Computed values

formula, symmetry, theory, remark, "energy of mixing ΔE_mix (reference states: Sc3As2Se and Sc3As2S, both in space group C2/c) [meV atom⁻¹]"
Sc6As4SeS, C2, r²SCAN+rVV10, doubtful: it includes the strain energy of another functional's geometry, 0.836